First-principles data

ScCu2Au2Sn (Imm2) was studied in PBEsol, where its near-Fermi-level density of states (DOS, window half-width ≈ 0.4 eV) equals 0.528 states/eV per atom and its highest zone-center phonon frequency of the computed cell equals 271.5 cm-1.

Mg$_2$Sc$_3$AlO$_8$ (R-3m, No. 166) was studied in PET-MAD-S 1.6 (machine-learned potential), where its mean κ$_{lat}$ (T = 300 K) equals 19.45 W/m-K, its 300 K lattice thermal conductivity (LTC) transverse to the c axis equals 19.67 W/m-K, its lattice contribution to the c-axis thermal conductivity at 300 K equals 19.02 W/m-K and its isotopically pure lattice thermal conductivity κ$_{pure}$ at 300 K, averaged over x, y and z equals 19.58 W/m-K.

gallium niobate (GaNbO$_4$) (F-43m, No. 216) was studied in HSE06, where its lowest Γ-point phonon frequency excluding acoustic modes (imaginary reported as negative) equals 37.90 cm-1.

GaAl2P2As (P3m1) (+2% uniaxial strain along [11-20], other dimensions held) was studied in r2SCAN, where its E(ε) − E(0) equals 4.074 meV per atom and its σ$_{uniaxial}$ (tensile > 0) equals 3.091 GPa.